compound; functional; remark; rate per path of hopping in the easiest direction (25 °C) [s⁻¹]; rate per path of hopping in the easiest direction (100 °C) [s⁻¹]; rate per path of hopping in the easiest direction (250 °C) [s⁻¹]; rate per path of hopping in the easiest direction (400 °C) [s⁻¹]
single magnesium atom on the (100) face of copper; transition-state theory on RPBE with r2SCAN+rVV10's prefactor; the same calculation in r2SCAN+rVV10 missed its lab check on barriers; 2.6e+08; 1.8e+09; 1.7e+10; 5.6e+10
a single Mo adatom on Mo(211); transition-state theory on RPBE with r2SCAN+rVV10's prefactor; the same calculation in r2SCAN+rVV10 missed its lab check on barriers; 170; 20000; 4.4e+06; 8.7e+07
single Ru adatom on Ru(0001) with 25% of the surface-layer atoms replaced by W; transition-state theory on PBEsol with r2SCAN+rVV10's prefactor; "not checked against measurements; the added element's arrangement is assumed"; 68; 9900; 2.9e+06; 6.7e+07